First-principles data

WZ aluminum arsenide (10-10) surface, 13.9 Å thin film by r2SCAN+D4 → electron affinity (EA) 3.80 eV [measured: AlAs (zincblende, F-43m): electron affinity 3.51 eV (298 K)]
L12-ordered Pd₃Co (1 1 1) surface, 4.5 Å thin film by AM05 → D(E) averaged from about 0.2 eV below to about 0.2 eV above EF 1.619 states/eV per atom, spin polarization P close to the Fermi level -76.49 %, largest single-site spin moment (m_max) 2.175 μB
monoclinic Y₂CaTe₂Se₂ [P2/m], Bi on the Se site (Bi_Se), 1/8 substitution by MACE-MPA-0 (machine-learned potential) → energy of substitution 2.97 eV
tetragonal manganese sulfide [I-4m2], neutral O interstitial (Oᵢ), in the manganese-rich limit, using a cell of 32 atoms by GGA-PBE → formation energy E_f -1.41 eV